Calculated properties

compound, space group, case, method, remark, density of states within about 0.4 eV of the Fermi level [states/eV per atom]
AuPt₃, "P4/mmm, no. 123", "indium replacing gold, 25% In substitution", MS0, doubtful, 1.051